* CaF2 in Fm-3m, no. 225, Re on the Ca site: hybrid DFT (HSE06) distance from the Re atom to its nearest neighbour, F (charge +4) 1.91 Å, displacement of the Re atom from the lattice site (charge +4) 0.03 Å, distance from the Re atom to its nearest neighbour, F (charge +3) 2.00 Å, displacement of the Re atom from the lattice site (charge +3) 0.01 Å, distance from the Re atom to its nearest neighbour, F (charge +2) 2.07 Å, displacement of the Re atom from the lattice site (charge +2) 0.00 Å
* gas-phase protonolysis TS for WOFI3 + HI → WOI4 + HF, singlet pathway: ωB97X-D3(BJ) W-F distance (breaking bond) 2.08 Å, W-F Mayer bond order (breaking bond) 0.55, H-I distance (breaking bond) 1.72 Å, H-I Mayer bond order (breaking bond) 0.72, W-I distance (forming bond) 2.97 Å, W-I Mayer bond order (forming bond) 0.51
* hydroxylated α-cristobalite SiO2(101) (single silanols, 4.9 OH/nm²), reaction O-Si(OEt)3* + H2 → O-SiH(OEt)2* + EtOH (co-reactant's ligand exchange; following O-H* + Si(OEt)4 → O-Si(OEt)3* + EtOH; the grafted Si is bonded to one O of the surface), in-plane supercell area of 1.63 nm²: r2SCAN+rVV10 zero-point correction to the activation barrier (from the adsorbed state) 0.07 eV, zero-point correction to the transition-state energy (relative to the separated reactants) 0.11 eV, zero-point correction to the adsorption energy before reaction 0.04 eV, zero-point correction to the reaction energy (from the separated reactants to the separated products) 0.19 eV
* layered hexagonal (held flat) Al0.75Sc0.25N with Zr on 6.25% of the cation sites and compensating vacancies on 2.08% of the cation sites, clamped to the wurtzite phase's (0001) plane at 0% biaxial strain, one quasi-random Al32Sc12Zr3N48 cell: DFT (LDA) (remark: not checked against measurements) energy relative to the wurtzite film 155.3 meV per formula unit
* uncovered Au(111) surface, etch step Cl2(g) → Cl (on 2 Au) + Cl (on 3 Au) (Cl2 breaking its Cl-Cl bond), surface area of 1.16 nm² per cell: RPBE//r2SCAN+rVV10 (remark: not checked against measurements) reaction energy (from the separated reactants to the product) -1.13 eV
* Sr,Ta co-doped antipolar orthorhombic Pbca HfO2 with 3.12% Sr and 6.25% Ta on the cation sites, zero external stress, random alloy modelled by one Hf29Ta2SrO64 SQS: HSE06 on r2SCAN+rVV10 geometries (remark: not checked against measurements) energy relative to the polar Pca21 phase -13.4 meV per formula unit
* bare Nb(110), ordered monolayer of the thiol C8H18S (R-SH → RS* + ½ H2, R = octyl), 4.34 molecules per nm², 1 per cell: BEEF-vdW on rev-vdW-DF2 geometries (remark: not checked against measurements) reaction energy per molecule (from the uncoated surface and the gas, negative if favourable) -2.97 eV, work function of the uncoated surface 4.68 eV
* Si3Ge (P-4m2) with a substitutional O concentration of 7.5×10²⁰/cm³ (2.08% of Si lattice sites), ordered alloy, periodic neutral dopants, site beside 2 Si and 2 Ge, undoped r2SCAN lattice, site symmetry mm2, no SOC: LAK on r2SCAN geometries (remark: not checked against measurements; one dopant per cell can't show mixed charge states) number of free carriers per dopant in the host's bands 0.00
* CoSi in P213, free-standing 1.86 nm thick (110) film, 36 atomic layers, both faces Si-terminated and cut 0.58 Å above the next Co/Si layer, 300 K, current along [001]: RPBE on rescaled r2SCAN geometries (remark: not checked against measurements; functionals differ widely on its moments) ballistic conductance per width 4.69 G₀/nm, ballistic conductance per cross-sectional area 0.192 ×10¹⁵ S/m², ratio to the bulk's ballistic conductance per area 2.55, ratio to the bulk's conductivity (at the same constant relaxation time) 2.16, share of the ballistic conductance in the majority spin channel 59 %
* the aqueous cleavage of the Si-O bond of Si(OH)3-OC(O)CH3 (a cluster model of deposited SiO2) by H3PO4, 3 further explicit waters, etchant at 1 mol/L, associative path: ωB97M-V/C-PCM//B3LYP-D4 (remark: this method missed its lab check; in ωB97M-V/SMD it lies below a neighboring minimum, so is no barrier from that side) Gibbs energy of the second transition state relative to the separated reactants (Si-O breaks and 2 H transfers, 25 °C) 17.1 kJ/mol
* amorphous In-Ga-Zn-O (In:Ga:Zn = 2:3:1), O atom (of a hydroxyl; neighbours Ga at 2.01 Å (which has 5 O), In at 2.18 Å (6 O), In at 2.38 Å (6 O); H at 0.972 Å; 0.97 Å from the defect) at interstitial H (charge +1; as a hydroxyl; nearest metals Ga at 2.5 Å, In at 2.6 Å, In at 2.8 Å, In at 2.8 Å and In at 3.1 Å): HSE06 ΔSCF on r2SCAN geometries (remark: a learned potential made the glass; without the cell's charged background, about 0.2 eV higher per unit of positive charge) core-level O 1s binding-energy shift (relative to its element's mean in the defect-free film) 1.49 eV
* Hf replacing Ga near the interface of an amorphous HfO2 layer on amorphous InGa3Zn2O8, interface 2, depth 0.7 Å into a-InGa3Zn2O8, 4 oxygen neighbors: hybrid DFT (HSE06) (remark: one site in one model) net spin moment (charge state +1) 0.00 μB, length of the Hf atom's shortest bond, to O (charge state +1) 1.981 Å, intrinsic atomic orbital (IAO) charge of the Hf atom (charge state +1) 1.58 e
* adsorbed Sn monomer at a type-B step (triangular microfacet) on Zn(0001): transition-state theory on PBEsol with r2SCAN+rVV10's prefactor (remark: the same calculation in r2SCAN+rVV10 missed its lab check on barriers) rate per path of hopping along the step's foot (25 °C) 1.7e+09 s⁻¹, rate per path of hopping along the step's foot (100 °C) 6.5e+09 s⁻¹, rate per path of hopping along the step's foot (250 °C) 3e+10 s⁻¹
* the gas-phase protolysis Si(CH3)3(N(CH3)2) + PH3 → CH3Si(CH3)2PH2 + HN(CH3)2: ωB97M-V//ωB97X-D3(BJ) reaction enthalpy at 298 K 40.4 kJ/mol, Gibbs energy of reaction at 100 °C and 1 bar 32.3 kJ/mol, Gibbs energy of reaction at 200 °C and 1 bar 29.7 kJ/mol, Gibbs energy of reaction at 300 °C and 1 bar 26.9 kJ/mol, Gibbs energy of reaction at 400 °C and 1 bar 24.2 kJ/mol
* InGaZnO4 in P2/m, no. 10, Li on the Zn site paired with Zn on the Ga site, Ga and Zn ordered in rows, charge +1, spin 3/2, about C1 symmetry, nucleus: In with 6 O at 2.15 to 2.24 Å, 4.45 Å from the atom with the most spin: PBEsol on HSE06 geometries quadrupole coupling eQVzz/h of ¹¹⁵In 181 MHz, net spin on the atom (in its Voronoi cell) 0.000 electrons
* zinc-blende ZnSe, In on the Zn site paired with a vacant Se site, charge +1, atom: In with 3 Se at 2.83 to 2.84 Å and 3 Zn at 3.55 to 3.62 Å, part of the defect: r2SCAN ΔSCF (remark: such values missed their lab check, which had only other elements) core-level In 3d binding-energy shift (relative to In on Zn's site at charge +1) -0.74 eV, initial-state part of the In 3d shift (relative to In on Zn's site at charge +1) -0.80 eV, final-state (screening) part of the In 3d shift (relative to In on Zn's site at charge +1) 0.06 eV
* the aqueous cleavage of the Si-O bond of Si(OH)3-OSi(OH)2F (a cluster model of SiO2) by HF with H3O⁺, 3 further explicit waters, etchant at 1 mol/L, its parts already together, an alternative to the lowest path found, associative path: ωB97M-V/C-PCM//B3LYP-D4 (remark: this method missed its lab check) Gibbs energy barrier at 25 °C (largest rise from the reactants or any minimum reached first) 62.7 kJ/mol
* monoclinic HfO2, Nb on the Hf site paired with a F interstitial defect, charge -1, spin 1/2, about C1 symmetry, nucleus: O with 1 Nb at 2.02 Å and 2 Hf at 2.08 to 2.13 Å, 2.02 Å from the atom with the most spin: r2SCAN on HSE06 geometries (remark: in a test radical the isotropic part was over 25% off the all-electron value) isotropic ¹⁷O hyperfine coupling a 0.92 MHz, axial ¹⁷O hyperfine coupling b (A∥ = a + 2b) -3.38 MHz
* the Σ3 (22-1)/(001)[1-10] asymmetric tilt grain boundary in fcc Cu, pulled along its normal at 0 K with the lateral lattice held, 42-site bicrystal 2.5 Å across at its narrowest with boundaries 13 Å apart, 450 eV cutoff: RPBE (remark: not checked against measurements; usually a few % past an instability) ideal tensile strength (the highest normal stress) 16.0 GPa
* Nb2N in P-31m, F migration by the interstitial mechanism, in the fastest direction, within the (001) plane: PBEsol + harmonic transition-state theory on rescaled r2SCAN geometries and vibrations (remark: not checked against measurements; the barrier for three-dimensional diffusion is at rougher settings; one hop wasn't confirmed by a DFT saddle, so a barrier may be higher) log10 of the diffusivity in m²/s (100 °C) -14.5, log10 of the diffusivity in m²/s (400 °C) -11.0, log10 of the diffusivity in m²/s (800 °C) -9.5, activation energy of diffusion (Arrhenius slope at 400 °C) 0.56 eV, log10 of the diffusion prefactor D0 in m²/s (400 °C) -6.8
* aqueous cleavage of the Si-B bond of SiH2(OH)-BH3⁻ (a cluster model of boron-doped silicon) by HF with H3O⁺, microsolvated by 3 additional H2O, c(preassociated etchant) = 1 mol/L, direct path without an adduct: r2SCAN-D4/SMD//B3LYP-D4 (remark: this method missed its lab check) Gibbs energy of the reactant complex relative to the separated reactants (25 °C) 7.0 kJ/mol, Gibbs energy of the first transition state relative to the separated reactants (H transfer, 25 °C) 49.8 kJ/mol, Gibbs energy of the intermediate relative to the separated reactants (with the bond whole, 25 °C) -15.3 kJ/mol, Gibbs energy of the second transition state relative to the separated reactants (Si-F forms, Si-B breaks and 2 H transfers, 25 °C) -1.5 kJ/mol, Gibbs energy of the product complex relative to the separated reactants (25 °C) -99.2 kJ/mol
* the aqueous cleavage of the Si-Si bond of SiF3-Si(SiH3)2GeH3 (a cluster model of SiGe) by F⁻, 3 further explicit waters, etchant at 1 mol/L, associative path: PBE0-D3(BJ)/SMD//B3LYP-D4 (remark: this method missed its lab check; the vibrations don't confirm a saddle) Gibbs energy barrier at 25 °C (largest rise from the reactants or any minimum reached first) 44.1 kJ/mol, log10 of the Eyring rate per bond in s⁻¹ (25 °C, 1 mol/L of etchant) 5.1
* amorphous Ga2O3 (a-Ga2O3), O atom (bonded to 3 Ga; 2.45 Å from the defect) at an O vacancy (charge 0; the missing O was bonded to 3 Ga; nearest metals Ga at 1.4 Å, Ga at 1.7 Å, Ga at 2.5 Å, Ga at 3.3 Å and Ga at 3.4 Å): HSE06 on r2SCAN geometries (remark: such values missed their lab check; a learned potential made the glass) quadrupole coupling C_Q of ¹⁷O 6.42 MHz
* amorphous In-Ga-Zn-O (In:Ga:Zn = 1:3:2), O atom (bonded to 2 Ga and 1 Zn at 1.83 to 2.00 Å), defect-free, melt-quenched sample 8: HSE06 on r2SCAN geometries (remark: such values missed their lab check; a learned potential made the glass) quadrupole coupling C_Q of ¹⁷O -4.39 MHz